Simulation summary

Compound & Space group & Case & Theory & Remark & Result & expt. \\
\hline
Ag1 Au1 Ga1 Ti1 & P4/nmm & - & MACE-MPA-0 (machine-learned potential) & - & v$_{t}$ (polycrystal) 1.434 km/s; θ$_{D}$ from the mean sound velocity 187.8 K & - \\
Rh2 Ta1 Zn1(100) & I4/mmm & 8.1 Å film & HSE & - & DOS within ~0.2 eV of E$_{F}$ 0.575 states/eV per atom & - \\
Sc1 Sn1 Te1(001) & P4/nmm & 8.8 Å film & MGGAC & - & work function φ 5.7 eV & - \\
At3 La1 & Cmcm & 2D sheet, 2 layers & r²SCAN+D3(BJ) & - & CBM depth below vacuum 3.7 eV & - \\
Bi1 Se1 Y1 & P4/nmm & sulfur substitutional on selenium, 25% S & GGA-PBEsol & doubtful: the k-mesh, or the interpolation on it, may be too coarse & DOS within ~0.4 eV of E$_{F}$ 0.221 states/eV per atom & - \\
O9 Te4 & R-3 & palladium substitutional on tellurium (6-fold site), 1 in 8 & r²SCAN+rVV10 & - & net spin magnetisation per cell 1.999 μ_B; maximum atom-resolved spin moment 0.262 μ_B & - \\
Ga4AsSb3 & P-4m2 & Al substituting for Ga (next to 2 As and 2 Sb), 1 in 16 & HSEsol & - & theoretical largest energy gap near the Fermi level 0.645 eV; theoretical HOMO-LUMO gap 0.645 eV & undoped GaAs0.25Sb0.75 (alloy, F-43m): band gap 0.68 eV (polycrystal, 300 K, optical) \\
Ga1 S3 Te4 Y8 & R-3m & phosphorus substitutional on tellurium (site 1 of 2), 1 in 8 & vdW-DF2 & doubtful: it includes the strain energy of another functional's geometry & ΔE$_{sub}$ -0.5 eV & - \\
Cu1 Ga1 Ir1 Zn1(100) & I-4m2 & 3.8 Å film & r²SCAN+SOC & - & DOS within ~0.2 eV of E$_{F}$ 0.373 states/eV per atom & - \\
TaW5Mo6 & Immm & (001) surface, 13.4 Å film & SevenNet-l3i5 (machine-learned potential) & - & surface energy γ 3.0 J/m2 & - \\
As2 Ga7 P1 Sb4 & Imm2 & - & HSE & - & theoretical largest energy gap near the Fermi level 0.781 eV; theoretical HOMO-LUMO gap 0.781 eV & - \\
Co4 Cu2 Nb3 Ti1 & Amm2 & - & HSE & - & DOS within ~0.4 eV of E$_{F}$ 0.533 states/eV per atom & - \\